substitutional Sc impurity at a lattice site 1.8 Å beneath the (100) surface of Rh by rev-vdW-DF2 → signed vertical distance of Sc above the clean slab's top atoms -1.77 Å, Sc offset from the lattice site 0.06 Å, shortest Sc–Rh distance 2.65 Å, AIM atomic charge q_Sc 1.44 e, maximum host-atom displacement Δr_max 0.06 Å
Sc in place of one Mo atom 4.1 Å below the Si-terminated Mo3Si(110) surface by rev-vdW-DF2 → signed vertical distance of Sc above the clean slab's top atoms -4.06 Å, Sc offset from the lattice site 0.03 Å, shortest Sc–Mo distance 2.48 Å, shortest Sc–Si distance 2.74 Å, AIM atomic charge q_Sc 1.17 e, maximum host-atom displacement Δr_max 0.06 Å